Calculated properties

Q: What does r²SCAN+rVV10 give for C7H15NO4 (P2_1)?
A: The mean Bader basin volume (C) is 7.4 Å³, the mean Bader basin volume (H) is 4.8 Å³, the mean Bader basin volume (O) is 16.8 Å³ and the mean Bader basin volume (N) is 7.2 Å³.

Q: What does r2SCAN meta-GGA give for Ti4Al5 (I4/mmm)?
A: The mean Bader basin volume (Ti) is 13.7 Å³ and the mean Bader basin volume (Al) is 17.9 Å³.

Task: estimate the r2SCAN meta-GGA result for RaLa2PdO5 (P4/mbm).
Answer: mean Bader basin volume (Ra) 26.2 Å³, mean Bader basin volume (La) 17.4 Å³, mean Bader basin volume (Pd) 16.9 Å³ and mean Bader basin volume (O) 13.1 Å³

Task: estimate the r2SCAN meta-GGA result for YPd4Ga8 (I4/mmm).
Answer: mean Bader basin volume (Y) 16.0 Å³, mean Bader basin volume (Pd) 18.1 Å³ and mean Bader basin volume (Ga) 15.4 Å³

Q: What does r2SCAN meta-GGA give for monoclinic nickel diphosphide?
A: The mean Bader basin volume (Ni) is 12.4 Å³ and the mean Bader basin volume (P) is 15.8 Å³.

Task: estimate the r2SCAN meta-GGA result for BaYB12 (P4/mmm).
Answer: mean Bader basin volume (Ba) 21.3 Å³, mean Bader basin volume (Y) 15.4 Å³ and mean Bader basin volume (B) 9.1 Å³

Task: estimate the r²SCAN+rVV10 result for C10H6N2O4 (C2/c).
Answer: mean Bader basin volume (C) 9.6 Å³, mean Bader basin volume (H) 5.9 Å³, mean Bader basin volume (O) 16.5 Å³ and mean Bader basin volume (N) 9.2 Å³

Q: What does r2SCAN meta-GGA give for Sr2Ag3AuZn4 (P-4m2)?
A: The mean Bader basin volume (Sr) is 19.8 Å³, the mean Bader basin volume (Ag) is 25.3 Å³, the mean Bader basin volume (Au) is 27.2 Å³ and the mean Bader basin volume (Zn) is 18.3 Å³.